We ran r²SCAN+rVV10 on a freestanding HfO2 membrane with (-111) faces and 8 cation layers, derived from the monoclinic P21/c polymorph (in-plane lattice relaxed, with areas as cut, bare) (remark: not checked against measurements) and found that its mean nearest-neighbor cation–anion distance in cation layer 1 from the surface (two-face average) is 2.102 angstrom, its mean nearest-neighbor cation–anion distance in cation layer 2 from the surface (two-face average) is 2.121 angstrom, its mean nearest-neighbor cation–anion distance in cation layer 3 from the surface (two-face average) is 2.121 angstrom and its mean nearest-neighbor cation–anion distance in cation layer 4 from the surface (two-face average) is 2.121 angstrom. When a freestanding ZrO2 membrane with (011) faces and 8 cation layers, derived from the monoclinic P21/c polymorph (with 3 × (O replaced by 2 F) on each face per 38 Å² cell) is calculated with r²SCAN+rVV10 (remark: not checked against measurements), the mean nearest-neighbor cation–anion distance in cation layer 1 from the surface (two-face average) is 2.077 angstrom, the mean nearest-neighbor cation–anion distance in cation layer 2 from the surface (two-face average) is 2.135 angstrom, the mean nearest-neighbor cation–anion distance in cation layer 3 from the surface (two-face average) is 2.154 angstrom and the mean nearest-neighbor cation–anion distance in cation layer 4 from the surface (two-face average) is 2.129 angstrom. We ran r²SCAN+rVV10 on a slab model of the orthorhombic Pca21 Hf0.5Zr0.5O2 (001) surface (free-standing, 6 cation layers) (polar axis c, Hf and Zr in alternate planes, with 4 H2O taken up on each face and 1 × (H⁺ taken off on the positive face and H⁺ added on the negative face) per 26 Å² cell) (remark: not checked against measurements) and found that its mean cation–anion bond length in cation layer 1 (numbered from the positively polarized face) is 2.137 angstrom, its mean cation–anion bond length in cation layer 2 (numbered from the positively polarized face) is 2.142 angstrom, its mean cation–anion bond length in cation layer 3 (numbered from the positively polarized face) is 2.140 angstrom, its mean cation–anion bond length in cation layer 4 (numbered from the positively polarized face) is 2.140 angstrom, its mean cation–anion bond length in cation layer 5 (numbered from the positively polarized face) is 2.141 angstrom and its mean cation–anion bond length in cation layer 6 (numbered from the positively polarized face) is 2.136 angstrom.